When Fe3Co2O5 (R-3m) (-1% uniaxial strain along [0001]) is calculated with DFT (PBEsol) (remark: doubtful), the density of states within about 0.2 eV of the Fermi energy is 0.834 states/eV per atom and the DOS spin polarization near E_F is -84.66 %.
We ran DFT-LDA on Ti2Rh intermetallic (I4/mcm, tetragonal) (at the lattice parameters of Zr2Rh) and found that its density of states within about 0.2 eV of the Fermi energy is 1.604 states/eV per atom.
When RhCo4Ni2 intermetallic (R3m, rhombohedral) (-1.5% (0001) biaxial strain) is calculated with DFT (PBE), the density of states within about 0.2 eV of the Fermi energy is 1.228 states/eV per atom, the DOS spin polarization near E_F is -59.78 %, the highest spin moment of any atom is 1.851 Bohr magnetons, the elastic strain energy is 7.773 meV atom⁻¹ and the average in-plane stress (σ_xx + σ_yy)/2 (tensile > 0) is -7.566 GPa.
We ran DFT (PBEsol) on NaLaMn2O6 (sodium lanthanum manganese oxide) (P4/mmm, tetragonal) (FM) (remark: doubtful) and found that its density of states within about 0.2 eV of the Fermi energy is 0.172 states/eV per atom and its DOS spin polarization near E_F is 98.53 %.